Computed values

Calculations on Pr4Ni3Ga (space group Pmm2, No. 25) with r2SCAN, with independent particles yield a film extinction coefficient at 193 nm of 1.78, an optical constant n of the film at a wavelength of 193 nm of 1.03 and a film thickness required to reach an optical density of 3 at 193 nm of 63 nm.